[MACE-MPA-0 (machine-learned potential)] PdNi5 (C2/m): formation energy = 0.04 eV/atom
[PW91] TiNbGe2Si2 (C2), W substituting for Nb, 25% W: density of states within about 0.4 eV of the Fermi level = 0.344 states/eV per atom
[GGA-PBEsol] L10 NiPd: longitudinal speed of sound in a polycrystal = 5.435 km/s, transverse speed of sound in a polycrystal = 2.767 km/s, elastic Debye temperature = 396.4 K
[PBE0@PBE] W2S3Se (P2/m): theoretical smallest direct gap = 2.584 eV
[LDA] (010)-oriented VCr3B3C surface (Amm2), 7.3-Å-thick slab (remark: doubtful): work function = 4.59 eV
[GGA-PBEsol] (10-11)-oriented Ta2NbC3 surface (P-62m), 7.5-Å-thick slab: density of states within about 0.2 eV of the Fermi level = 0.351 states/eV per atom
[GGA-PBE] (001)-oriented ZrSnO4 surface (I41/amd), 6.9-Å-thick slab: mean distance to the nearest neighbour = 2.036 Å, distance between the film's outermost nuclei = 5.511 Å, shortest distance between two atoms = 1.949 Å
[GGA-PBE] (100)-oriented Co2GeSi surface (P21), 13.5-Å-thick slab: work function = 4.29 eV
[LDA+U] Cu2WS2Se2 (Fmm2), two-dimensional (2D) nanosheet, 2 monolayers (remark: doubtful): electron affinity = 4.27 eV
[r²SCAN] HfSiO4 (hafnium silicate) (Fmmm): mean electron effective mass = 0.76 m_e
[GGA-PBEsol] PtNiSi (Imm2), Pd substituting for Ni, under +3% of biaxial strain in the (110) plane, 1 in 8: lattice constant a = 3.770 Å, lattice constant b = 3.990 Å, lattice constant c = 5.642 Å, mean distance from the doped site to its 10 nearest neighbours = 2.654 Å, change in volume per atom = 1.158 %
[GGA-PBE] (010)-oriented HfTiSi2 surface (P21/m), 7.4-Å-thick slab: work function = 3.75 eV
[SevenNet-0 (machine-learned potential)] PtNiCuAl2 (P3m1): formation energy = -0.58 eV/atom
[PET-OMat-S (machine-learned potential)] TaNbP2 (Cm) (remark: without LO-TO splitting): highest zone-center phonon frequency = 417 cm-1
[r²SCAN] CdV2O6 (cadmium metavanadate) (C2/m), (010) slab, 7.2-Å-thick slab: mean distance to the nearest neighbour = 1.744 Å, distance between the film's outermost nuclei = 6.035 Å, shortest distance between two atoms = 1.637 Å
[HSE] HfSiSe (hafnium silicon selenide) (P4/nmm), (100) slab, 5.3-Å-thick slab (remark: doubtful: the k-mesh, or the interpolation on it, may be too coarse): work function = 4.99 eV
[MACE-MPA-0 (machine-learned potential)] Sn2GeBi3Sb3Se12, two-dimensional (2D) nanosheet: formation energy = -0.33 eV/atom
[GLLB-SC] (11-20)-oriented AgScS2 surface (R3m), 3.8-Å-thick slab: theoretical band gap = 3.78 eV
[LDA] CoNi2PdSi8 (Pmm2) (remark: doubtful: it includes the strain energy of another functional's geometry): energy of mixing from CoNi3Si8 and CoPd3Si8 in the Pmmm structure = 12.53 meV/atom
[GGA-PBE] TaWN2 (P-6m2), (11-20) surface, 8.7 Å film: density of states within about 0.2 eV of the Fermi level = 0.359 states/eV per atom
[PBE+D3(BJ)] MoSeTe (R3m): volume = 21.8 Å³/atom
[GGA-PBEsol] CrTaO4 (chromium tantalate) (Cmmm), biaxially strained by -3% in the (001) plane (tetragonal {001}): largest spin moment on one atom = 2.743 μB
[PET-OMat-S (machine-learned potential)] (11-20)-oriented CdZnSeTe surface (P3m1), 6.5-Å-thick slab: surface energy = 0.22 J/m2
[LAK] Ta6CN2 (P-31m): theoretical band gap = 0.00 eV
[r²SCAN] MgO (magnesium oxide), (001) slab, 8.4-Å-thick slab: mean distance to the nearest neighbour = 2.090 Å, distance between the film's outermost nuclei = 6.344 Å, shortest distance between two atoms = 2.082 Å
[GGA-PBE] (010)-oriented InGaAlP3 surface (Cm), 6.0-Å-thick slab: theoretical smallest direct gap = 0.923 eV
[HSEsol] ZnTe (zinc telluride): theoretical band gap = 1.86 eV; vs lab value: band gap = 2.26 eV (cubic, 300 K)
[r²SCAN] (001)-oriented MgGeO2 surface (Pnma), 10.1-Å-thick slab: ionization energy = 5.60 eV
[HSE] Ge3Si3N8 (C2): theoretical widest gap near the Fermi level = 4.558 eV, theoretical gap between filled and empty levels = 4.558 eV
[GGA-PBE] (110)-oriented RuNiAl3 surface (I4mm), 8.7-Å-thick slab: mean distance to the nearest neighbour = 2.488 Å, distance between the film's outermost nuclei = 6.802 Å, shortest distance between two atoms = 2.382 Å
[RPBE] (11-20)-oriented GaAlN2 surface (P3m1), 9.4-Å-thick slab: ionization energy = 5.68 eV
[PET-OMat-S (machine-learned potential)] Mn9InGa2 (P-62m): formation energy = 0.15 eV/atom